Simulation summary

Within revPBE, FePtPdNi (Pmm2) (under biaxial strain of +3.6% in the (001) plane) is found to have a net magnetic moment of 1.15 μB/atom.